First-principles data

Q: What does r2SCAN, with independent particles give for zincochromite (zinc chromite) (gap: own, wavelength: 263, period: 136, width: 41, height: 204)?
A: The film's refractive index n at 263 nm is 2.64 and the film's extinction coefficient k at 263 nm is 0.28.